| compound | space group | system | theory | remark | net spin moment of the cell [μB] | largest spin moment on one atom [μB] |
|---|---|---|---|---|---|---|
| Mo1 Rb4 S4 | P-43m, No. 215 | neutral S<sub>Mo</sub>, periodic cell with 36 atoms | PBEsol | - | 3.999 | 0.963 |
| β-Si<sub>3</sub>N<sub>4</sub> | - | neutral H<sub>i</sub>, periodic cell with 28 atoms | PBE | doubtful | 0.213 | 0.005 |
| Ge2 Sc2 Te5 | P-3m1, No. 164 | neutral V<sub>Sc</sub>, periodic cell with 36 atoms | rev-vdW-DF2 | doubtful: the moment doesn't fit the electron count, so bands are partly filled on this k-mesh | 0.778 | 0.087 |
| Ba2 Ge2 O7 Zn1 | P-42<sub>1</sub>m, No. 113 | Al<sub>Ge</sub>, 1-in-4 replacement | r²SCAN | - | 1 | 0.187 |